Simulation summary

polar o-phase (Pca21) HfO2 (001) film with 6 layers of metal ions and vacuum on both sides, polar axis c, at -1.5% biaxial strain, bare, faces named by its polarization as cut
functional: r²SCAN+rVV10
remark: not checked against measurements; the film left that phase as it relaxed, and what it became depends on the search
excess normal force per unit width per face along the 4.94 Å cell edge (positive in tension): 1.49 N/m
excess in-plane normal force per unit width per face perpendicular to the 4.94 Å cell edge (positive in tension): 8.37 N/m
absolute excess shear stress per surface along the 4.94 Å lattice vector: 5.68 N/m